A random distribution of W on the Ti sublattice of orthorhombic TiSi2 [Fddd] (11.9 defects per 100 lattice sites, i.e. 36% of the Ti sublattice) was studied in r2SCAN on PBEsol geometries, where its g(E_F), electronic density of states per atom at the Fermi level equals 0.32 states/(eV atom).